Simulation summary

| Crystal | Space group | Case | Functional | Work function Φ [eV] | experimental value |
|---|---|---|---|---|---|
| beta-MoSi<sub>2</sub> | P6<sub>2</sub>22 | (10-10) surface plane, top layer Mo, then 2 Si | r2SCAN | 3.77 | MoSi2 (I4/mmm): work function = 4.73 eV |
| Y4InS2 | Cmcm | (130) surface, ending in In over Y | r2SCAN+rVV10 | 3.22 | - |
| Ga<sub>2</sub>Ir<sub>3</sub>Mg | P4/mmm | (001) surface plane, top layer Mg, then Ir | r2SCAN | 2.62 | - |
| Ga<sub>3</sub>Mg<sub>9</sub>Sr | C2/m | (010) surface plane, top layer 2 Mg, then 2 Mg and 2 Ga | r2SCAN | 3.70 | - |